DFT results

Formula, Space group, System, Functional, Result, experimental value
BeAl₂SiP₄, "I4̄, no. 82", -, DFT (r2SCAN), formation energy -0.58 eV/atom, -
Tl₂Sr₂O₅, "Cmc2₁, no. 36", -, hybrid DFT (HSE06), theoretical band gap 2.19 eV, -
La2Nb12W3O37, C2/m, (20-1) surface, DFT-PBEsol, surface energy 0.84 J/m2, -
Li₃SnGe₂, "Cmmm, no. 65", (130) slab, r2SCAN+rVV10, surface energy 0.77 J/m2, -
(ClF2)(PF6), Pcca, -, the Bethe-Salpeter equation for an X-ray absorption spectrum (on r2SCAN's bands), cross-section at the first peak of the Cl K edge by the Bethe-Salpeter equation 1.17 Mb, -
ZnBe2S3, I-4m2, "temperature: 300, grain: 20", DFT (r2SCAN), lattice thermal conductivity in its best direction at 300 K by the Boltzmann equation in r2SCAN 34.72 W/(m K); mean lattice thermal conductivity with one isotope of each element at 300 K by the Boltzmann equation in r2SCAN 30.63 W/(m K); share of the heat-carrying phonons' scattering that is by four-phonon collisions at 300 K by the Boltzmann equation in r2SCAN 6.0 %; free path beyond which half of the heat is carried at 300 K by the Boltzmann equation in r2SCAN 203.7 nm; lattice thermal conductivity along a at 300 K by the Boltzmann equation in r2SCAN 34.72 W/(m K); lattice thermal conductivity along b at 300 K by the Boltzmann equation in r2SCAN 34.72 W/(m K), -
KFePtO₄, "P2₁/m, no. 11", -, r2SCAN+U, free path beyond which half of the heat is carried at 300 K by the Boltzmann equation in r2SCAN+U 33.4 nm; share of the heat-carrying phonons' scattering that is by four-phonon collisions at 300 K by the Boltzmann equation in r2SCAN+U 10.0 %, -
MgB2, Cmmm, -, isotropic Eliashberg theory in r2SCAN, superconducting temperature by isotropic Eliashberg theory 2.9 K, MgB2 (phase not stated): superconducting temperature 39 K (undoped)